Simulation summary

* Zr-ended CaZrO3(010)/Ni(001) interface: r²SCAN+rVV10 with HSE06 band edges Schottky barrier height for electrons 2.44 eV
* tetragonal TiAl3(101) on top of orthorhombic BaSi2O5(100): r²SCAN+rVV10 with HSE06 band edges (remark: this method failed a lab check: a barrier's change between two metals on one substrate) Schottky barrier height for electrons 0.938 eV, Schottky barrier height for holes 5.74 eV
* VGe2/Ge(111): r²SCAN with HSE06 band edges Schottky barrier height for electrons 0.668 eV, Schottky barrier height for holes -0.0153 eV
* Fm-3m Pt(100) on P42/mcm AgTaF6(001), fit 3: r²SCAN+rVV10 with HSE06 band edges (remark: this method failed a lab check: a barrier's change between two metals on one substrate) Schottky barrier height for electrons 3.20 eV, Schottky barrier height for holes 2.00 eV
* tetragonal TiAl(101) on top of orthorhombic InSbS3(001): r²SCAN+rVV10 with HSE06 band edges (remark: this method failed a lab check: a barrier's change between two metals on one substrate) Schottky barrier height for electrons 0.00672 eV, Schottky barrier height for holes 2.15 eV
* LiCl(110)/Pt(001) interface: r²SCAN+rVV10 with HSE06 band edges Schottky barrier height for electrons 4.42 eV
* Pm-3n W(111) on R3m InSe(0001): r²SCAN+rVV10 with HSE06 band edges (remark: this method failed a lab check: a barrier's change between two metals on one substrate) Schottky barrier height for electrons 0.729 eV, Schottky barrier height for holes 0.395 eV
* Fm-3m Ac(100) on I-42m Cu2CdGeTe4(001): r²SCAN+rVV10 with HSE06 band edges (remark: this method failed a lab check: a barrier's change between two metals on one substrate) Schottky barrier height for electrons 0.326 eV, Schottky barrier height for holes 0.199 eV